First-principles data

crystal & case & method & remark & energy change on desorption of the etch product [eV] \\
\hline
α-AlF3(01-12) with one added AlF3 unit & reaction Al(Me2amd)3* → Al(Me2amd)3(g) (Me2amd = N,N'-dimethylacetamidinate) at the added Al atom (originally bonded to 5 F), 1.92 nm² cell & r2SCAN+rVV10 & not checked against measurements; a state may be metastable & 3.46 \\
amorphous HfO$_2$ surface with an F coverage of 6.7 nm⁻² & reaction Hf(py)* + 4 F* → Hf vacancy + HfF4(py)(g) (py = pyridine) at a top Hf atom (originally bonded to 5 F and 1 O), 1.19 nm² surface cell & rev-vdW-DF2//r2SCAN+rVV10 & not checked against measurements; a state may be metastable; one patch of a glass that a learned potential made; the surface is metastable, as it has a lower form & 3.42 \\
bare amorphous Al$_2$O$_3$ surface & reaction Al(acac)3* + 3 H* (on O) → Al vacancy holding 3 H + Al(acac)3(g) at a top Al atom (originally bonded to 3 O), 1.11 nm² surface cell & RPBE//r2SCAN+rVV10 & not checked against measurements; crowded by its periodic images; one patch of a glass that a learned potential made & -0.53 \\
β-ZrF$_4$(100) carrying one extra ZrF$_4$ formula unit & reaction Zr* + 4 F* → ZrF4(g) at the added Zr atom (originally bonded to 6 F), 1.54 nm² surface cell & r2SCAN+rVV10 & not checked against measurements & 2.04 \\
NiCl$_2$(10$\bar{1}$4) facet & reaction NiBr* + Cl* → Ni vacancy + NiClBr(g) at a top Ni atom (originally bonded to 5 Cl), 1.44 nm² surface cell & r2SCAN+rVV10 & not checked against measurements & 3.41 \\
non-crystalline HfF$_4$ & reaction Hf(PMe3)2* + 4 F* → Hf vacancy + HfF4(PMe3)2(g) at a top Hf atom (originally bonded to 6 F), 1.39 nm² surface cell & r2SCAN+rVV10 & not checked against measurements; a state may be metastable; one site of one small amorphous model & 3.37 \\
CoCl$_2$(10$\bar{1}$4) facet & reaction Co(OCH3)* + Cl* → Co vacancy + CoCl(OCH3)(g) at a top Co atom (originally bonded to 5 Cl), 1.49 nm² surface cell & RPBE//r2SCAN+rVV10 & not checked against measurements & 0.82 \\
MgCl$_2$(10$\bar{1}$4) facet & reaction Mg(PEt3)* + 2 Cl* → Mg vacancy + MgCl2(PEt3)(g) at a top Mg atom (originally bonded to 5 Cl), 1.56 nm² surface cell & ωB97M-V//r2SCAN+rVV10 & not checked against measurements & 3.52 \\
δ-ZnCl2(100) & reaction Zn(py)* + 2 Cl* → Zn vacancy + ZnCl2(py)(g) (py = pyridine) at a top Zn atom (originally bonded to 4 Cl), 1.82 nm² cell & rev-vdW-DF2//r2SCAN+rVV10 & not checked against measurements & 1.98 \\
ZnO(10$\bar{1}$0) (wurtzite, P6_3mc, bare surface) & reaction ZnCl2(PMe3)2* + 2 H* (on O) → Zn vacancy holding 2 H + ZnCl2(PMe3)2(g) at a top Zn atom (originally bonded to 3 O), 1.34 nm² surface cell & r2SCAN+rVV10 & not checked against measurements; a state may be metastable & 3.59 \\
SnF4(001) & reaction Sn(CH3)* + 3 F* → Sn vacancy + SnF3(CH3)(g) at a top Sn atom (originally bonded to 6 F), 1.65 nm² cell & RPBE//r2SCAN+rVV10 & not checked against measurements & 1.52 \\
β-ZrF4(-111) & reaction Zr(NH3)* + 4 F* → Zr vacancy + ZrF4(NH3)(g) at a top Zr atom (originally bonded to 6 F), 1.80 nm² cell & ωB97M-V//r2SCAN+rVV10 & not checked against measurements; a state may be metastable & 2.91 \\
bare bixbyite-type In$_2$O$_3$(111) & reaction InCl3(N2H4)2* + 3 H* (on O) → In vacancy holding 3 H + InCl3(N2H4)2(g) at a top In atom (originally bonded to 5 O), 1.78 nm² surface cell & RPBE//r2SCAN+rVV10 & not checked against measurements; a state may be metastable & 1.17 \\
surface-fluorinated monoclinic ZrO$_2$($\bar{1}$11) (F coverage: 18.0 atoms/nm²) & reaction Zr(OCH3)2* + 2 F* → Zr vacancy + ZrF2(OCH3)2(g) at a top Zr atom (originally bonded to already come out onto the surface, 6.4 Å from its site, and has 6 F), 1.33 nm² cell of a rebuilt version of the surface & RPBE//r2SCAN+rVV10 & not checked against measurements; includes a rearrangement of the surface; the surface has many rebuilt forms, and lower ones may exist; the surface is metastable, as it has a lower form & -1.25 \\
fluorinated β-Ga2O3(010), with 11.6 F per nm² & reaction Ga(HCOO)* + 2 F* → Ga vacancy + GaF2(HCOO)(g) at a top Ga atom (originally bonded to 3 F and 2 O), 1.37 nm² cell & r2SCAN+rVV10 & not checked against measurements; the surface is metastable, as it has a lower form & 5.56 \\
pristine MgO(100) surface & reaction MgCl2(NH3)2* + 2 H* (on O) → Mg vacancy holding 2 H + MgCl2(NH3)2(g) at a top Mg atom (originally bonded to 5 O), 1.41 nm² surface cell & r2SCAN+rVV10 & not checked against measurements; a state may be metastable & 2.48 \\